Calculated properties

## clean m-HfO₂(1̄11), C atom (bonded to 3 H and C; one of 2 alike) of intact adsorbed Ru(EtCp)2, coverage 0.76 per nm²
r²SCAN on r²SCAN+rVV10 geometries results
Bader charge of C (ground state): 0.01 e
Bader charge of C (with the core hole, counting its charge): -1.10 e
adsorbate's gain of Bader electrons with the core hole (which overstates the charge transfer): 0.08